Simulation summary

Within a mean-field microkinetic model on r2SCAN+rVV10//rev-vdW-DF2 (worse than guessing on published processes), thermal ALD of Ni on Ni(111) from Ni(EtCp)2, then H2O2 (doses: 10 Pa for 2 s then 100 Pa for 10 s, with 5 s purges) (remark: this model missed its lab check; the model has no sink for the precursor's carbon, so any that stays limits growth; no sign that the precursor is stable) is found to have an ALD process window, max. temperature (50–400 °C scanned) of 400 °C.

thermal atomic layer deposition of CoSi2 on the Co/Si-terminated (110) surface of CoSi2 by sequential exposure to Co(tmeda)Cl2 and Si3H8 (doses: 10 Pa for 2 s then 100 Pa for 10 s, with 5 s purges, tmeda: tetramethylethylenediamine) was studied in a mean-field microkinetic model on optB88-vdW//rev-vdW-DF2 (worse than guessing on published processes) (remark: this model missed its lab check; growth from the precursor alone may be false; the model has no sink for the precursor's carbon, so any that stays limits growth; no sign that the precursor is stable; some by-products' volatility is assumed; saturation is unsure, as dense layers rebuild the surface; a dose's limit may be the assumed depth at some temperatures), where its ALD process window, max. temperature (50–400 °C scanned) equals 325 °C.

Within a mean-field microkinetic model on optB88-vdW//rev-vdW-DF2 (worse than guessing on published processes), thermal ALD of Ru on Ru(10-11) from Ru(C6H6)(chd), then HCOOH (doses: 10 Pa for 2 s then 100 Pa for 10 s, with 5 s purges, chd: 1,3-cyclohexadiene) (remark: this model missed its lab check; the model has no sink for the precursor's carbon, so any that stays limits growth; no sign that the precursor is stable) is found to have an ALD process window, max. temperature (50–400 °C scanned) of 400 °C.

thermal ALD of Pt on Pt(111) from Pt(CH3)3Cp, then HI, then H2 (doses: 10 Pa for 2 s then 100 Pa for 10 s then 100 Pa for 10 s, with 5 s purges) was studied in a mean-field microkinetic model on rev-vdW-DF2 (worse than guessing on published processes) (remark: this model missed its lab check; the precursor already loosens a ligand as it lands; the model has no sink for the precursor's carbon, so any that stays limits growth; no sign that the precursor is stable; the precursor may go on decomposing, so the real window may end far lower; the film may be impure; by-products leave only because the model's crowding weakens their binding; the window has gaps), where its ALD process window, max. temperature (50–400 °C scanned) equals 400 °C.

thermal ALD of Rh on Rh(211) using Rh(EtCp)(COD) followed by HCOOH (doses: 10 Pa for 2 s then 100 Pa for 10 s, with 5 s purges, cod: 1,5-cyclooctadiene) was studied in a mean-field microkinetic model on rev-vdW-DF2 (worse than guessing on published processes) (remark: this model missed its lab check; every site acts as a step edge in the model; the precursor already loosens a ligand as it lands; the model has no sink for the precursor's carbon, so any that stays limits growth; no sign that the precursor is stable; the precursor may go on decomposing, so the real window may end far lower; the film may be impure), where its ALD process window, max. temperature (50–400 °C scanned) equals 400 °C.

a thermal ALD process for TiSi2 with a TiI4 dose, then a Si3H8 dose, on Si/Ti-terminated C54-TiSi2(131) (cell axes a < b < c) (doses: 10 Pa for 2 s then 100 Pa for 10 s, with 5 s purges) was studied in a mean-field microkinetic model on rev-vdW-DF2 (worse than guessing on published processes) (remark: this model missed its lab check; some by-products' volatility is assumed; rests on which adsorbates are assumed to crowd each other; by-products leave only because the model's crowding weakens their binding), where its ALD process window, max. temperature (50–400 °C scanned) equals 400 °C.